We ran DSH on K4Cu2PSb [Amm2] and found that its calculated energy gap is 2.23 eV. We ran GGA-PBEsol on Mg2Pb3S4Se [Imm2] and found that its calculated energy gap is 0.65 eV. When Mg2SnSe4 [Fd-3m] is calculated with MN15, the calculated energy gap is 2.02 eV. When Ni4Si [P4/nmm] (fixed Pt4Si cell) is calculated with GAM, the calculated energy gap is 0.00 eV. We ran r²SCAN on Li3LaAg4 [R-3m] and found that its calculated energy gap is 0.00 eV. When In6N5As [P31m] ([11-20] axis strained by -2.4%, remaining dimensions unchanged) is calculated with BEEF-vdW, the calculated energy gap is 0.00 eV. We ran r²SCAN on Ti5Te4 [I4/m] (-3% uniaxial strain along [110]) and found that its calculated energy gap is 0.00 eV. We ran LAK on In2Al2NAs3 [P-4m2] and found that its calculated energy gap is 0.34 eV. We ran r²SCAN on PdAuCu3 [C2/c] and found that its calculated energy gap is 0.00 eV. We ran PBEsol+DMFT on Cr3Fe3Ga2 [Pmmm] and found that its calculated energy gap is 0.00 eV. We ran r²SCAN on BaLi4Sb2 [R-3m] (shear strain of +4.5% between the [0001] and [11-20] directions) and found that its calculated energy gap is 0.77 eV. When Cu2MnSiS3Se [Cm] (fixed Cu2CdSiS3Se cell) is calculated with revTPSS, the calculated energy gap is 0.86 eV. We ran HSE06 on CsCd4Bi3 [P4/mmm] and found that its calculated energy gap is 0.00 eV. When Ag5Al4 [P-1] (-1.5% uniaxial strain along [001]) is calculated with GGA-PBEsol, the calculated energy gap is 0.00 eV. When Zr2Al3 [Fdd2] is calculated with LAK, the calculated energy gap is 0.00 eV. We ran r²SCAN on Pd2AgCu2In [P3m1] (fixed Ni2AgCu2In cell) and found that its calculated energy gap is 0.00 eV. When NaCl3 [R-3m] (uniaxial [1-100] strain of +0.5%) is calculated with HSE06, the calculated energy gap is 3.67 eV. We ran evGW0@PBEsol on Cs2SiF6 [Fm-3m] (biaxial ε∥ = -2%, (111) plane) and found that its calculated energy gap is 11.53 eV. We ran mBEEF on MgAu2Ga [Fm-3m] ((001) biaxial strain, ε∥ = +2.4%, ε⊥ = 0) and found that its calculated energy gap is 0.00 eV. We ran optB86b-vdW on NaCaLuH6 [P-6] and found that its calculated energy gap is 3.22 eV. We ran rSCAN on Al6NP4As [P3m1] (at p = 2 GPa) and found that its calculated energy gap is 0.70 eV. We ran HSE06 on CsAuSe2 [P4/mbm] (at 1 GPa) and found that its calculated energy gap is 1.77 eV. We ran HSE06 on NaRuBiSbO6 [R3] (biaxial ε∥ = +1.2%, (0001) plane) and found that its calculated energy gap is 0.00 eV. When NaAgBaMnV2O8 [P3m1] is calculated with PBEsol+DMFT, the calculated energy gap is 2.46 eV.